Simulation summary

With r²SCAN+rVV10, we obtain for a slab model of the orthorhombic Pca21 HfO2 (111) surface (free-standing, 5 cation layers) (c as the polar axis, negative surface decorated with H⁺ and positive surface with OH⁻, 1 of each per 1×2 cell of area 90 Å²) (remark: not checked against measurements) a polar displacement in the film's middle as a share of the bulk's (along the bulk's direction) of 90 %, a polar displacement of the cations relative to the anions in the film's middle (in-plane magnitude) of 0.227 Å and a polar displacement of the cations relative to the anions in the film's middle (toward the positive face) of 0.125 Å.

With r²SCAN+rVV10, we obtain for a free-standing (010) film of 4 cation layers cut from polar orthorhombic (Pca21) Hf0.5Zr0.5O2 (polar axis c, Hf and Zr in alternate planes, with 2 H2O taken up on each face per 27 Å² cell) (remark: not checked against measurements) a polar displacement in the film's middle as a share of the bulk's (along the bulk's direction) of 107 %, a polar displacement of the cations relative to the anions in the film's middle (in-plane magnitude) of 0.310 Å and a polar displacement of the cations relative to the anions in the film's middle (out-of-plane magnitude) of 0.000 Å.

Calculations on a slab model of the orthorhombic Pca21 ZrO2 (011) surface (free-standing, 8 cation layers) (polar axis [001], HF-covered surfaces (3 HF/38 Å² each)) with r²SCAN+rVV10 (remark: not checked against measurements) yield a polar displacement in the film's middle as a share of the bulk's (along the bulk's direction) of 67 %, a polar displacement of the cations relative to the anions in the film's middle (in-plane magnitude) of 0.202 Å and a polar displacement of the cations relative to the anions in the film's middle (toward the positive face) of 0.073 Å.